r2SCAN+D3(BJ)-ATM gives a nanosheet of W3Mo2S10 (Cm) (1L) (remark: doubtful: it includes the strain energy of another functional's geometry) a formation enthalpy of -1.0 eV/atom. DFT (PBEsol) predicts that a Sn_Pt center (11-fold site) in Pt2Si (P31m) (on 1 of 18 sublattice sites) (remark: doubtful: the cell's symmetry or starting geometry may have kept it from a lower structure) has an average nearest-neighbor distance at the 11-coordinate dopant site of 2.907 Å.